First-principles data

MACE-MPA-0 (machine-learned potential) gives a neutral zinc monovacancy (VZn) (site 2 of 3) in tetragonal Pt₄AgZn₅ (P4/mmm) (40-atom supercell, elemental reference states) a defect formation energy of 1.05 eV.